Computed values

ordered InP0.5Sb0.5 in Amm2 | r²SCAN | formation energy -0.01 eV/atom
ZnIrY in Cmcm | HSE (remark: doubtful: it includes the strain energy of another functional's geometry) | formation energy -0.76 eV/atom